Calculated properties

pyroxene-type BiGaO$_3$(100)/rhombohedral AlF$_3$(01-12) interface | r2SCAN+rVV10 with HSE06 band edges | valence band lineup (BiGaO$_3$ measured from AlF$_3$): 4.12 eV | conduction band lineup (BiGaO$_3$ measured from AlF$_3$): -3.68 eV
rhombohedral Sr$_2$NBr(10-11)/tetragonal CuGaS$_2$(110) interface | r2SCAN+rVV10 with HSE06 band edges | valence band lineup (Sr$_2$NBr measured from CuGaS$_2$): 1.36 eV | conduction band lineup (Sr$_2$NBr measured from CuGaS$_2$): 2.06 eV
Fm-3m MgO(100) on F-43m SiC(110) | r2SCAN+rVV10 with HSE06 band edges | valence band lineup (MgO measured from SiC): -2.02 eV | conduction band lineup (MgO measured from SiC): 2.45 eV; vs measured: the interface of MgO with SiC (4H): valence band offset = 3.65 eV (in size, 8 degree miscut substrate, photoemission), conduction band offset = 0.92 eV (in size, 8 degree miscut substrate, photoemission)
hexagonal ZnO(10-10)/SiO$_2$(001) (P4$_1$2$_1$2) interface | r2SCAN+rVV10 with HSE06 band edges | valence band lineup (ZnO measured from SiO$_2$): 2.00 eV | conduction band lineup (ZnO measured from SiO$_2$): -3.03 eV